Computed values

strained cells' levels (r2SCAN, without spin-orbit coupling) gives NaNbSe₂ in P6₃/mmc a hole deformation potential Ξ_h of 2.2 eV.